First-principles data

PBEsol predicts that Ca2N4SnZr (space group P2/m) has an average electron effective mass of 0.40 m₀.
r2SCAN+D3(BJ) gives Cl2N3Se2V (space group P-1) an enthalpy of formation of -0.22 eV per atom.
PBEsol gives a (0 0 1)-oriented Ir3Ti4 surface (space group P-1) (11.7 Å film) a workfunction of 4.14 eV.
SG4 predicts that NiRuSc2 (space group Fm-3m) has a D(E) averaged from about 0.4 eV below to about 0.4 eV above E_F of 0.448 states/eV per atom.